Q: What does PW91 give for Ru (elemental ruthenium)?
A: The electronic density of states near the Fermi level (within about 0.2 eV) is 0.812 states/eV per atom and the average electron speed at the Fermi level is 6.729 10⁵ m/s.